Computed values

Crystal, Case, Functional, Remark, Result
a free-standing (101) film of 6 cation layers cut from tetragonal (P42/nmc) Hf0.5Zr0.5O2, "indexed on a 3.6 × 3.6 × 5.2 Å cell, Hf and Zr in alternate planes, with 2 H2O taken up on each face, doped with 2 Y for Hf and 1 O vacancy per 45 Å² cell, dopants in the outermost cation layer at the face with the higher vacuum level before doping", one-shot HSE06 on r2SCAN+rVV10 orbitals and geometries, not checked against measurements; sensitive to the arrangement of H; the k-mesh can miss a band edge, "ionisation potential at the surface with the higher vacuum level before doping 6.38 eV; ionization energy of the face with the lower pre-doping vacuum level 7.71 eV; χ, face with the higher vacuum level pre-doping 0.82 eV; EA on the side with the lower vacuum level before dopant incorporation 2.15 eV; calculated Eg (counting any surface states) 5.55 eV"
freestanding SnO2 thin film with (100) surfaces and 2 cation layers derived from the orthorhombic α-PbO2-type structure (Pbcn), "Miller indices referred to a 4.7 × 5.7 × 5.2 Å cell, clean surface", HSE06 on r2SCAN+rVV10 geometries, this method missed its lab check; the k-mesh can miss a band edge, "IP (bulk VBM, average of both sides) 9.63 eV"
"free-standing HfO2 slab (parent phase: monoclinic P21/c, orientation: (111), cation layers: 6)", "bare, doped with 2 N for O and 1 O vacancy per 49 Å² cell, dopants in the middle layers", one-shot HSE06 on r2SCAN+rVV10 orbitals and geometries, not checked against measurements; the k-mesh can miss a band edge, "VBM depth below the mean vacuum level of the two faces 7.69 eV; depth of the conduction band minimum below the vacuum level, averaged over both faces 2.96 eV; calculated Eg (counting any surface states) 4.73 eV"
free-standing (100) slab of antipolar orthorhombic (Pbca) ZrO2 with 6 cation layers, "hkl for a 10.1 × 5.3 × 5.1 Å cell, ε_biax = -3%, bare", one-shot HSE06 on r2SCAN+rVV10 orbitals and geometries, not checked against measurements; it may have no barrier to the lower form; only metastable; the k-mesh can miss a band edge, IP (surface with the higher vacuum level) 8.43 eV; ionization energy of the surface with the lower vacuum level 8.40 eV; EA (higher-vacuum-level surface) 3.34 eV; electron affinity Eea of the termination with the lower vacuum energy 3.30 eV
free-standing rutile (P42/mnm) TiO2(110) slab with 6 cation layers, "2×1 cell, bare, 1 Ta on Ti sites and 1 N on O sites per 38 Å² cell, dopants in the middle layers", r2SCAN+rVV10, not checked against measurements; the k-mesh can miss a band edge, IP (surface with the higher vacuum level) 7.46 eV; ionization energy of the surface with the lower vacuum level 7.34 eV; EA (higher-vacuum-level surface) 5.38 eV; electron affinity Eea of the termination with the lower vacuum energy 5.25 eV; calculated Eg (counting any surface states) 2.09 eV
free-standing rutile (P42/mnm) GeO2(110) slab with 6 cation layers, "N-doped on O sites in a 2×1 cell, 2 N and 1 O vacancy per 36 Å² cell, bare, dopants in the second cation layer", r2SCAN+rVV10, not checked against measurements; the k-mesh can miss a band edge, dopant-side surface ionization potential 6.14 eV; ionisation potential of the surface furthest from the dopants 7.81 eV; χ (dopant-side surface) 5.29 eV; far-side electron affinity 6.97 eV; calculated Eg (counting any surface states) 0.84 eV
free-standing (001) slab of antipolar orthorhombic (Pbca) Hf0.5Zr0.5O2 with 6 cation layers, "indexed on a 10.0 × 5.2 × 5.1 Å cell, Hf and Zr in alternate planes, bare, doped with 1 La for Hf and 1 interstitial H per 53 Å² cell, dopants in the outermost cation layer", one-shot HSE06 on r2SCAN+rVV10 orbitals and geometries, not checked against measurements; includes a lasting rearrangement of the host; the k-mesh can miss a band edge, dopant-side surface ionization potential 7.37 eV; ionisation potential of the surface furthest from the dopants 7.84 eV; χ (dopant-side surface) 2.25 eV; far-side electron affinity 2.71 eV; calculated Eg (counting any surface states) 5.12 eV
isolated slab with 6 metal-atom layers built from bulk ferroelectric Pca21 ZrO2 in the (010) orientation, "Ps ∥ c, clean 2×1 surface supercell, 1 Sr_Zr and 1 V_O per 54 Å² cell, placed in the central layers", r2SCAN+rVV10, not checked against measurements; the k-mesh can miss a band edge, IP (surface with the higher vacuum level) 7.99 eV; ionization energy of the surface with the lower vacuum level 6.80 eV; EA (higher-vacuum-level surface) 4.68 eV; electron affinity Eea of the termination with the lower vacuum energy 3.49 eV; calculated Eg (counting any surface states) 3.31 eV